An O atom (bonded to 1 Ga and 3 Zn; 3.03 Å from the defect) at an O vacancy (charge +2; the missing O was bonded to 2 Ga and 1 Zn; nearest metals Zn at 1.8 Å, Ga at 2.0 Å, Ga at 2.4 Å, Ga at 3.0 Å and Zn at 3.2 Å) in Ga-Zn-O in the amorphous phase (Ga:Zn at. ratio 1:1) was studied in LAK on r2SCAN geometries (remark: such values missed their lab check; a learned potential made the glass), where its quadrupole coupling C_Q of ¹⁷O equals 3.66 MHz.
The complex formed by F at the O position and Zr at the Si position in alpha-quartz silica (charge 0, spin 1/2, about C1 symmetry, nucleus: Si with 4 O at 1.61 to 1.62 Å, 4.83 Å from the atom with the most spin) was studied in HSE06 (remark: this charge is never the stable one), where its net spin on the atom (in its Voronoi cell) equals 0.009 electrons, its net s spin on the atom (in its PAW sphere) equals 0.004 electrons, its net p spin on the atom (in its PAW sphere) equals 0.005 electrons and its net d spin on the atom (in its PAW sphere) equals 0.001 electrons.
the aqueous cleavage of the Al-O bond of AlF2(H2O)-OAl(OH)2(H2O) (a cluster model of Al2O3) by HCl (3 further explicit waters, etchant at 1 mol/L, its parts already together, a path on which the metal first binds the new group) was studied in ωB97M-V/C-PCM//B3LYP-D4 (remark: this method missed its lab check; the change with temperature is unreliable; the metal has fewer neighbors than in many solids, so may react far more easily than its film; the metal may hold too few waters; ωB97M-V's barriers on metals are below measured ones; forms with a further bridge, which can be much lower, were left out), where its log10 of the Eyring rate per bond in s⁻¹ (80 °C, 1 mol/L of preassociated etchant) equals 3.9.
Au on Si's site next to Ga on Si's site in diamond cubic Si in Fd-3m (net spin 1 μB at charge +1 and 2 μB at charge 0) was studied in DD-r2SCAN (remark: the spin is unsure; from an extrapolated curve; such barriers missed their lab check, and real ones can be far lower), where its classical capture barrier from the configuration-coordinate curves (hole capture at charge 0) equals 0.10 eV.
Within r2SCAN ΔSCF on r2SCAN+rVV10 geometries, a Si atom (in H8NSi3; bonded to 3 H and N) of reacted trisilylamine (split into H8NSi3 (on Cu) and H (on Cu)) on pristine Cu(100) (adsorbed at a surface density of 0.99 × 10¹⁴ per cm²) (remark: not checked against measurements; other products may be lower) is found to have a core-level Si 2p3/2 binding-energy shift (relative to Si bonded to 3 H and N in gaseous SiH3(NSi2H6), after adding the adsorbate-free surface's work function) of -1.45 eV, an initial-state part of the Si 2p3/2 shift (relative to Si bonded to 3 H and N in gaseous SiH3(NSi2H6), after adding the adsorbate-free surface's work function) of 1.16 eV and a final-state (screening) part of the Si 2p3/2 shift (relative to Si bonded to 3 H and N in gaseous SiH3(NSi2H6), after adding the adsorbate-free surface's work function) of -2.61 eV.
Within DD-RSH-CAM, P on Se's site in Ge4SeS3 in P-1 (an ordered alloy) (remark: may be too deep; this method missed its lab check) is found to have a transition level above valence band (0/-1) of 0.22 eV and a transition level below conduction band (0/-1) of 1.35 eV.
An O atom (neighbours Zn at 1.89 Å (which has 4 O), Zn at 2.02 Å (4 O), Zn at 2.07 Å (4 O), Zn at 2.16 Å (4 O)) in Ga-Zn-O in the amorphous phase (Ga:Zn at. ratio 1:2) (quenched structure 7 without defects, reorganized into a lower-energy form, spectrum broadened by 1 eV, energy scale aligned using the measured ZnO peak) was studied in r2SCAN with a full core hole (remark: not checked against measurements; a learned potential made the glass), where its peak cross-section of the O K-edge absorption (1st of 4 peaks) equals 1.03 Mb, its peak cross-section of the O K-edge absorption (2nd of 4 peaks) equals 0.92 Mb, its peak cross-section of the O K-edge absorption (3rd of 4 peaks) equals 0.52 Mb and its peak cross-section of the O K-edge absorption (4th of 4 peaks) equals 0.45 Mb.
Within HSE06-D3(BJ)//r2SCAN+rVV10, the reaction Sn* + NH3(g) → Sn(NH3)* at a top Sn atom (originally bonded to 5 O and 1 F) on rutile-structured SnO₂(110) after surface fluorination to 9.3 F/nm² (A = 1.29 nm² per surface cell) (remark: not checked against measurements; a state may be metastable; sensitive to the slab's thickness) is found to have a reaction energy of the ligand's uptake of -0.99 eV.
Within rev-vdW-DF2, Ir(hfac)(CO)2 adsorbed on Ir(111) precovered with 1.2 hfac per nm² (1.61 nm² cell, hfac: hexafluoroacetylacetonate) is found to have a shortest bond from adsorbate Ir to surface Ir of 2.60 Å, a shortest bond from adsorbate C to surface Ir of 1.94 Å, a Ir-C bond length within the adsorbate of 2.07 Å, a longest C-O bond length within the adsorbate of 1.28 Å, a longest Ir-O bond length within the adsorbate of 2.05 Å and a longest C-C bond length within the adsorbate of 1.54 Å.
Within harmonic transition-state theory on optB88-vdW//rev-vdW-DF2, the reaction Si₃H₈* → SiH₃SiH₂SiH₂* + H* on Ni/Si-terminated NiSi(111) with 1.9 dmap (1-dimethylamino-2-propoxide) per nm² preadsorbed (1.54 nm² cell, dmap: 1-dimethylamino-2-propoxide) (remark: the same calculation in rev-vdW-DF2 missed its lab check on clean surfaces' barriers; the layer has a lower arrangement that the search missed; getting through the layer probably has a higher barrier; no saddle, as the path falls straight to the products) is found to have a log10 of the reaction probability per collision from the gas (300 °C, if the layer doesn't block it) of -0.5.
The etch step *AlF2 + HF(g) → *AlF2-F + H (on 1 O), where F is shared with Al (HF splitting its H-F bond; once the site has reacted with 2 HF) on bare α-Al2O3(1-102) (1.22 nm² cell) was studied in r2SCAN+rVV10 (remark: not checked against measurements), where its adsorption energy before reaction (negative if bound) equals -0.95 eV, its reaction energy (from the separated reactants to the product) equals -2.14 eV and its energy of the same dissociation (from the separated reactants to its lowest product found, which may be bonded otherwise than in the equation) equals -2.35 eV.
The band of the S-H stretch of weakly hydrogen-bonded SH2 bonded to Zn (the lower in wavenumber of 2 such; one mode per cell) at the reacting site before the step S-H* + HfCl4 → S-HfCl3* + HCl on sphalerite-type ZnS(110) with a 2:1 mix of molecular and dissociated (SH + H) H₂S, totaling one molecule per surface Zn (A_cell = 1.2 nm²) was studied in r2SCAN+rVV10 (remark: not checked against measurements), where its infrared intensity (per cell, field normal to the surface) equals 27 km/mol.